When monoclinic TbDyNBrCl₂ (C2/m) is calculated with DFT-HSE06 (remark: 4f levels left out), the computed direct band gap is 3.51 eV.
When tetragonal Ba₂CeMoO₆ (I4/m) is calculated with r2SCAN+U, the molybdenum 4d occupation number per atom is 3.7, the band center ε_4d − E_VBM of occupied Mo states is -3.62 eV, the oxygen 2p occupation number per atom is 4.9 and the band center ε_2p − E_VBM of occupied O states is -3.13 eV.
When orthorhombic La₅Co₂Te₂ (Cmcm) is calculated with r2SCAN+rVV10, the principal EFG component Vzz at the Te site is 3.50 ×10²¹ V/m² and the electric field gradient asymmetry η at the tellurium nucleus is 0.64.
We ran DFT-r2SCAN on tetragonal BaMg₂Ga (P4/nmm) and found that its R(450 nm) is 58 %, its R(550 nm) is 63 %, its R(633 nm) is 61 % and its R(650 nm) is 61 %.
When tetragonal SrLa₁₄Mg (P4/mmm) is calculated with DFT-r2SCAN, the ρλ along the worst axis is 26.4 ×10⁻¹⁶ Ω m² and the current spin polarization is -1 %.
When orthorhombic ordered KNa₀.₅Li₀.₅Se (Ibam) is calculated with r2SCAN+rVV10, the mean Bader effective charge QB of K is 0.78 e, the mean Bader effective charge QB of Na is 0.81 e, the mean Bader effective charge QB of Li is 0.88 e and the mean Bader effective charge QB of Se is -1.62 e.
When tetragonal CuAg₄In (P4/mmm) is calculated with DFT-r2SCAN, the Cu 3d contribution to N(EF) in states per eV per Cu atom is 0.091, the Ag 4d contribution to N(EF) in states per eV per Ag atom is 0.048, the In 5s contribution to N(EF) in states per eV per In atom is 0.11 and the In 5p contribution to N(EF) in states per eV per In atom is 0.39.
We ran DFT-r2SCAN on HfPdPtAl (F-43m) and found that its interband imaginary permittivity ε″ at 0.5 eV is 42, its interband imaginary permittivity ε″ at 0.75 eV is 34, its interband imaginary permittivity ε″ at 1 eV is 51, its interband imaginary permittivity ε″ at 1.25 eV is 25, its interband imaginary permittivity ε″ at 1.5 eV is 14 and its interband imaginary permittivity ε″ at 2 eV is 6.5.
We ran DFT-r2SCAN on cubic MgHfAgAu (F-43m) and found that its volume-normalized absorption cross section of a small nanosphere in water (400–700 nm) is 24 μm²/μm³ and its volume-normalized absorption cross section of a small nanosphere in water (700–1350 nm) is 6.0 μm²/μm³.
When tetragonal Ba₂Ga₇Ge (P-4m2) is calculated with DFT-r2SCAN, the stiffness coefficient c11 is 82.8 GPa, the stiffness coefficient c12 is 44.9 GPa, the stiffness coefficient c13 is 34.2 GPa, the stiffness coefficient c33 is 97.3 GPa, the stiffness coefficient c44 is 50.4 GPa and the stiffness coefficient c66 is 37.2 GPa.
We ran DFT-HSE06 on rhombohedral La₂AgIrO₆ (R-3) and found that its computed VBM–CBM gap is 1.26 eV.
When Fe4CoGa (P4/mmm) is calculated with DFT-r2SCAN, the principal EFG component Vzz at the Co site is -1.85 ×10²¹ V/m², the electric field gradient asymmetry η at the cobalt nucleus is 0.00, the size of the Co NMR quadrupolar coupling CQ is 18.8 MHz, the highest Co NQR frequency is 4.02 MHz, the principal EFG component Vzz at the Ga site is -1.89 ×10²¹ V/m² and the electric field gradient asymmetry η at the gallium nucleus is 0.00.
When monoclinic Hf₂Co₄Ga₃ (C2/m) is calculated with DFT-r2SCAN, the average atomic basin volume of hafnium from Bader analysis is 13.1 Å3, the average atomic basin volume of cobalt from Bader analysis is 14.1 Å3 and the average atomic basin volume of gallium from Bader analysis is 14.5 Å3.
When parkerite-type Rh₃Bi₂Se₂ is calculated with DFT-r2SCAN, the stiffness coefficient c44 is 28.0 GPa, the stiffness coefficient c55 is 18.8 GPa, the stiffness coefficient c66 is 37.9 GPa, the stiffness coefficient c15 is 2.7 GPa, the stiffness coefficient c25 is -3.4 GPa and the stiffness coefficient c35 is -0.1 GPa.
We ran r2SCAN+rVV10 shifted to the HSE06 gap on stannite-type Cu₂ZnSiTe₄ and found that its refractive index extrapolated to infinite wavelength is 3.16, its clamped-ion dielectric permittivity ε(∞) is 9.98, its optical constant n at 589 nm is 3.53, its long-wavelength Δn is 0.122, its birefringence Δn at 589 nm is 0.508 and its E_onset (direct absorption, α = 1/μm) is 1.22 eV.
When triclinic GdCuW₂O₈ (P-1) is calculated with DFT-r2SCAN, the Gd atomic magnetic moment μ(Gd) is 6.86 Bohr magnetons.
We ran DFT-r2SCAN on monoclinic CoP₄ (P2₁/c) and found that its cobalt 3d occupation number per atom is 7.9, its centroid of the occupied Co 3d PDOS (EF = 0) is -2.57 eV, its phosphorus 3p occupation number per atom is 3.4 and its centroid of the occupied P 3p PDOS (EF = 0) is -5.36 eV.
We ran DFT-r2SCAN on tetragonal NdTiGe (P4/nmm) and found that its stiffness coefficient c11 is 135 GPa, its stiffness coefficient c12 is 68.4 GPa, its stiffness coefficient c13 is 47.5 GPa, its stiffness coefficient c33 is 119 GPa, its stiffness coefficient c44 is 49.2 GPa and its stiffness coefficient c66 is 79.2 GPa.
When triclinic CaAgF₅ (P-1) is calculated with DFT-r2SCAN, the mean Bader effective charge QB of Ag is 1.61 e, the mean Bader effective charge QB of Ca is 1.72 e and the mean Bader effective charge QB of F is -0.67 e.
We ran r2SCAN+U on cubic InCrCl₃ (Pm-3m) and found that its μ_0M_s is 0.38 T and its spin polarization at the Fermi level is 100 %.
We ran DFT-r2SCAN on cubic GdInF₆ (Fm-3m) and found that its indium 5p occupation number per atom is 0.5, its band center ε_5p − E_VBM of occupied In states is -2.72 eV, its fluorine 2p occupation number per atom is 5.6 and its band center ε_2p − E_VBM of occupied F states is -1.53 eV.
When monoclinic LaSiF₇ (P2₁/m) is calculated with DFT-HSE06, the computed VBM–CBM gap is 9.64 eV.
We ran r2SCAN+rVV10 on triclinic TiF₄ (P-1) and found that its stiffness coefficient c45 is -0.1 GPa, its stiffness coefficient c46 is 0.7 GPa and its stiffness coefficient c56 is -4.8 GPa.
When triclinic C₁₀H₁₂O₂ (P-1) is calculated with r2SCAN + spin-orbit coupling, the hole-band spin splitting is 0.00 meV, the spin-splitting coefficient αVB is 0.00 eV Å, the CB spin splitting is 0.00 meV and the linear spin-splitting coefficient of the conduction band is 0.00 eV Å.